Calculated properties

| Compound | Case | Theory | Remark | Trap energy E_T − E_V for the +3/+1 transition, with respect to the a-In2O3 valence band [eV] | Trap energy E_T − E_V for the +1/-1 transition, with respect to the a-In2O3 valence band [eV] |
|---|---|---|---|---|---|
| In-vacancy defect near the interface of an amorphous HfO2 film on amorphous In2O3 | within non-crystalline In2O3, 3.0 Å from interface no. 1 | HISS | one site in one model; includes a wider rearrangement of the stack; the same calculation in HSE06 missed its lab check | 1.28 | 1.93 |